Computed values

At the r2SCAN meta-GGA level, Ta2O5 [Cmmm, No. 65] (remark: doubtful: it includes the strain energy of another functional's geometry) shows a structural energy difference relative to the I4/mmm form of -162.7 meV/atom.

According to MACE-MPA-0 (machine-learned potential), Nb2O5 [Pmmn, No. 59] has a structural energy difference relative to the I4/mmm form of -137.2 meV/atom.